Computed values

formula; symmetry; functional; remark; mean electron mass [m_e]
triclinic Sn₃Sb₆Te₇Se₅; P1, triclinic; DFT-LDA; doubtful: the gap is so narrow that the bands may be inverted; 0.17
double half-Heusler Ti₂Ni₂InSb; -; HSE; doubtful; 0.50
cubic KBaSb; F-43m, cubic; r²SCAN; doubtful; 0.25
SnHfSe3; P21/m; TASK; -; 0.78